Calculated properties

| Crystal | Space group | System | Theory | Formation energy [eV] |
|---|---|---|---|---|
| Al4AsSb3 | I-42m | neutral Sb vacancy (site 3 of 3), 32-atom cell, from the pure elements | DFT-r2SCAN | 4.1 |